DFT results

Crystal, Symmetry, System, Functional, Remark, Result
cyclo[C(CHCH)CHCHCHCH] adsorbed on Rh(211), -, -, rev-vdW-DF2, this method missed its lab check, formation energy relative to CH4(g) and H2(g) 5.62 eV
oxidative addition of H2O to Rh(acac)(CO) to form RhH(acac)(OH)(CO) in the gas phase, -, acac: acetylacetonate, r2SCAN-D4//ωB97X-D3(BJ), the same calculation in ωB97M-V missed its lab check on activation energies, ΔH‡(298 K) relative to separated reactants on the singlet surface -21.7 kJ/mol
α-cristobalite SiO2(101) terminated by 4.9 non-geminal single silanol groups per nm², -, "reaction O-H* + SiMe2(NMe2)2 → O-SiMe2(NMe2)* + HNMe2 (first ligand exchange), 1.63 nm² simulation cell", ωB97M-V//r2SCAN+rVV10, not checked against measurements; the by-product is still bonded, energy change from separated reactants to products still adsorbed on the surface -0.53 eV
bare copper(111), -, "reaction Hf(NO3)4 → HfN4O12* (with its ring open) at a full inhibitor layer of aniline (bound by aniline → C6H6N* + ½ H2; 5.4 per nm²), less one molecule per cell,, 1.48 nm² periodic slab model", optB88-vdW//r2SCAN+rVV10, "not checked against measurements; from a constrained structure, not a true saddle; the top may be a constrained point on the way into the layer", apparent activation energy relative to the separated reactants 1.38 eV
sixfold-coordinated site on GaF3(01-12), -, "reaction GaCl2* + F* + HCl(g) → GaCl3* + HF(g) at a top Ga atom (originally bonded to 6 F), in-plane supercell area: 2.01 nm2", RPBE//r2SCAN+rVV10, not checked against measurements; a state may be metastable, ΔE_rxn for the ligand-uptake step 0.66 eV
monoclinic indium gallium zinc oxide (InGaZnO4), "P2/m, No. 10", "N_O defect, Ga and Zn ordered in rows, charge 0, spin 1/2, on the O site with 2 Ga and 2 Zn at a mean 2.03 Å, about Cs symmetry, nucleus: Ga with 4 O at 1.87 to 2.20 Å and 1 N at 1.92 Å, 1.92 Å from the atom with the most spin, mean of 2 alike", r2SCAN on HSE06 geometries, -, Voronoi spin population of the atom -0.009 electrons
W, Im-3m, "Co migration by the vacancy mechanism, path: the lowest for long-range travel, on W's site, paired with a vacancy of W", RPBE, the same calculation in PBEsol missed its lab check, "migration volume (positive if pressure raises the barrier) -0.1 Å3; biaxial strain sensitivity of the activation energy for migration, (110) plane, tension positive, signed minimum over orientations -53 meV/%; highest slope of migration energy vs. tensile biaxial strain in the (110) plane among hop orientations 51 meV/%; lowest (signed) strain coefficient of the migration energy among orientations, under uniaxial tension along [100] -4 meV/%; maximum strain derivative of the migration barrier over orientations, uniaxial stress along [100] (tensile strain positive) 3 meV/%"
β-Si3N4 (0001) facet functionalized with NH2 at 6.0/nm² and NH at 6.0/nm², -, "surface N atom (bonded to 2 H and Si, and to B of the adsorbate; donating an H bond to N; level with the adsorbate-free surface's top heavy atom) beside intact adsorbed BH3, θ = 0.67 nm⁻²", r2SCAN on r2SCAN+rVV10 geometries, -, "ground-state Bader charge of N -1.68 e; Bader charge on core-ionised N, counting the hole's positive charge -1.49 e"
wurtzite-type CoO(0001) surface with a bridging OH coverage of 5.7 nm⁻² (model of the native oxide of Co), -, "MoO2Cl2 adsorbed on a full inhibitor layer of acetic acid (bound by AcOH + OH* → C2H3O2* + H2O; 5.7 per nm²), less one molecule per cell,, 1.40 nm² periodic slab model", r2SCAN+rVV10, not checked against measurements; includes a rearrangement of the surface, "molecular E_ads, negative for exothermic adsorption -1.85 eV"
Ga dangling bond with two As and one O back-bond near the Al2O3/cation-terminated In0.5Ga0.5As(001) interface, -, "0.5 Å into the In0.5Ga0.5As from interface 2, the lower cation-terminated (001) face of In0.5Ga0.5As against Al2O3, total charge 0, reaction: Ga-H + H2O → Ga-OH + H2", RPBE, "one path at one site in one model; an end point may not be fully relaxed; more than one step, with one saddle converged; the path dips below its end; the products have a lower arrangement; not checked against measurements", barrier height for the reverse reaction 0.39 eV
4H-carborundum, -, "C_Si–H_i center, 4H polytype, charge 0, spin 1/2, on the hexagonal site of Si, about Cs symmetry, nucleus: Si with 4 C at 1.88 to 2.00 Å, 3.19 Å from the atom with the most spin", PBEsol on HSE06 geometries, -, Voronoi spin population of the atom 0.037 electrons
amorphous Al2O3 with 7.2 OH per 100 Å² of surface, -, "reaction Mo(CO)6 → Mo(CO)5* + CO at a full inhibitor layer of ethanol (bound by EtOH + OH* → C2H5O* + H2O; 5.4 per nm²), less one molecule per cell,, 1.11 nm² periodic slab model", optB88-vdW//r2SCAN+rVV10, not checked against measurements; one patch of a glass that a learned potential made; the slab has a lower form, reaction energy from the separated reactants to the adsorbed products 1.69 eV